Calculated properties

At the PET-MAD-S 1.6 (machine-learned potential) level, cubic Cd₂Pt (Fm-3m) (remark: without LO-TO splitting) shows a highest zone-center phonon of 136 cm-1.
At the SevenNet-l3i5 (machine-learned potential) level, Ti5In (P-62m) (+1% biaxial strain in the (0001) plane) (remark: without LO-TO splitting) shows a highest zone-center phonon of 195 cm-1.
According to DFT-PBEsol, ZrAl2 (P6/mmm) (-1.5% uniaxial strain along [1-100]) (remark: without LO-TO splitting) has a highest zone-center phonon of 423 cm-1.
At the DFT-PBEsol level, Ta6AgPd3 (Amm2) (remark: without LO-TO splitting) shows a highest zone-center phonon of 188 cm-1.
According to DFT-PBEsol, tetragonal Ag₂AuHf (I4/mmm) (remark: without LO-TO splitting) has a highest zone-center phonon of 169 cm-1.
According to DFT (r2SCAN), tetragonal Pt₃PdIr₄ (I4/mmm) (in the Co₄PdPt₃ lattice) (remark: without LO-TO splitting) has a highest zone-center phonon of 275 cm-1.
At the hybrid DFT (HSE06) level, rhombohedral Zn₄Cd₃Se₇ (R3m) (biaxially strained by -1% in the (0001) plane) (remark: without LO-TO splitting) shows a highest zone-center phonon of 242 cm-1.
According to MACE-MPA-0 (machine-learned potential), tetragonal CoNbTi₄ (P4/mmm) (remark: doubtful: it relaxed to a cell whose proportions differ from the given one's by over 8%; without LO-TO splitting) has a highest zone-center phonon of 262 cm-1.
At the PET-OMat-S (machine-learned potential) level, tetragonal Sn₄PtIr (P4/mmm) ((001) in-plane biaxial strain of +1.6%, no out-of-plane cell relaxation) (remark: without LO-TO splitting) shows a highest zone-center phonon of 156 cm-1.
At the DFT (r2SCAN) level, Mg2BN2Br (C2/c) (remark: without LO-TO splitting) shows a highest zone-center phonon of 1759 cm-1.
According to PET-OMat-S (machine-learned potential), tetragonal AgNb₂ (I4/mcm) (remark: without LO-TO splitting) has a highest zone-center phonon of 261 cm-1.
According to PET-MAD-S 1.6+D3(BJ) (machine-learned potential), hexagonal MoZnN₂ (P6₃/mmc) (remark: without LO-TO splitting) has a highest zone-center phonon of 753 cm-1.